Calculated properties

GFN1-xTB (tight binding) predicts that CuAu-ordered GaAs$_{0.5}$P$_{0.5}$ has an ω$_{max}$(Γ) of the simulation cell of 300.0 cm⁻¹ and an enthalpy of mixing ΔH$_{mix}$ from the F$\bar{4}$3m end members GaAs and GaP of -20.54 meV atom⁻¹.
PBE gives a neutral $\mathrm{H_{i}}$ center in niobium carbide (NbC) in P6$_3$/mmc (36-atom supercell) a N(E) within ~0.4 eV of E$_F$ of 0.452 states/eV per atom.
PBE0@PBE gives a Ge$_2$N$_2$O(010) slab in Cmc2$_1$ (film thickness 5.8 Å) an electron affinity χ of 3.98 eV.
PET-OMat-S (machine-learned potential) predicts that a Bi$_2$O$_2$Se(101) slab in I4/mmm (film thickness 11.1 Å) has a specific surface energy of 0.37 J m-2.
PBEsol predicts that a neutral $\mathrm{V_{Ge}}$ center (site 3 of 3) in Ge$_3$C in P$\bar{6}$m2 (Ge-rich limit, 32-atom supercell) has an E$_f$ of -0.56 eV.
SCAN gives a neutral $\mathrm{V_{Hf}}$ center in C15 HfFe$_2$ in Fd$\bar{3}$m (Fe-rich limit, 24-atom supercell) (remark: doubtful: it includes the strain energy of another functional's geometry) an E$_f$ of 3.09 eV.
PBE predicts that a (010)-oriented surface of barium cadmium arsenide (Ba$_3$Cd$_2$As$_4$) in C2/m (film thickness 7.0 Å) has a workfunction of 3.13 eV.
RPBE predicts that a (11$\bar{2}$0)-oriented surface of Au-Cu-Sn compound AuCuSn$_2$ in P$\bar{3}$m1 (film thickness 6.3 Å) has a workfunction of 4.02 eV.
PBE+U gives a sheet of Cr2O2BrCl (remark: doubtful: it includes the strain energy of another functional's geometry) a ΔE$_{mix}$ vs. isostructural 2D CrOBr and 2D CrOCl of -2.113 meV atom⁻¹.
PBE+D3(BJ) gives a 2D slab of ordered Zr$_{0.5}$Ti$_{0.5}$NCl in P2/m (layer number N = 1) an ionization potential of 6.72 eV.
SevenNet-l3i5 (machine-learned potential) gives scandium indium oxide (ScInO$_3$) in R3c a wavenumber of the lowest-lying optical phonon at the Brillouin zone centre (negative if imaginary) of 134.0 cm⁻¹.
PBE predicts that the Mn-Co-Fe-Ni compound MnCoFe$_5$Ni in P4/mmm has a magnetic moment per atom of 2.17 μ_B/atom.
PBEsol gives the (001) surface of Hf3CN2 in Immm (14.5 Å film) a N(E) within ~0.2 eV of E$_F$ of 0.335 states/eV per atom.
r2SCAN gives a (010)-oriented surface of iron boride (FeB$_4$) in Pnnm (film thickness 10.5 Å) (remark: doubtful) a N(E) within ~0.2 eV of E$_F$ of 0.236 states/eV per atom.
PBE+D3(BJ) gives InAl2Ga3N6 in Cm a volume of 11.9 Å³ per atom.
optB88-vdW gives a (10$\bar{1}$0)-oriented surface of hafnium zirconium nitride (HfZr$_2$N$_3$) in P$\bar{3}$m1 (film thickness 11.1 Å) a workfunction of 4.03 eV.